Simulation summary

formula; symmetry; system; theory; remark; B0 [GPa]; expt.
Ba₂CuIn; Fm3̄m; -; PET-OMAD-S (machine-learned potential); -; 24; -
Al₄NP₂As; R3m; -; GGA-PBEsol; -; 92; -
CaZn₂In; P4/mmm; -; GAM; -; 38; -
TiRuPdGa; I4̄m2; -; GGA-PBEsol; -; 208; -
Mo₂B₃; Imm2; -; PET-OMat-S (machine-learned potential); -; 297; -
magnesite (MgCO₃); R3̄c; at p = 15 GPa; r²SCAN; -; 188; MgCO3 (magnesite, R-3c) at ambient pressure: bulk modulus = 112 GPa (isothermal)
ZnNiO₂; Pmmm; -; r²SCAN; -; 205; -
AuCu₂VSe₄; P4̄2m; -; GGA-PBEsol; -; 39; -
MgYAu₂; Fm3̄m; -; GGA-PBEsol; -; 95; -
MnFe3Ag2Al6; I4mm; -; r²SCAN; doubtful; 117; -
Ti₆In₂O; P4/mmm; -; MACE-MPA-0 (machine-learned potential); -; 125; -
Sc₂SbSe; P4/mmm; -; HSE; -; 79; -
Mg₂Sb₂O₇; C2/m; -; GGA-PBEsol; -; 90; -
CaPtAl3; I4mm; -; HSE; -; 84; -
ErAl₂; P6/mmm; -; r²SCAN; -; 76; -
Mg4ZnO5; I4/m; -; GGA-PBEsol; -; 166; -
NaLaTi₂O₆; C2/m; -; GGA-PBEsol; -; 70; -
RuCuP; F4̄3m; -; SOGGA; -; 220; -
Sc2HfPt2; P-3m1; -; PET-MAD-S 1.6 (machine-learned potential); -; 126; -
Pd5SiP; P4/mmm; -; GGA-PBEsol; -; 202; -
In₅P₂Sb₃; R3m; -; GGA-PBEsol; -; 49; -
Ag₅BiF₈; C2/m; -; PET-MAD-S 1.6 (machine-learned potential); -; 41; -
Mg₉InGa₂; P4/mmm; -; GGA-PBEsol; -; 44; -
In₂TeS; Pmn2₁; -; DFT-LDA; -; 32; -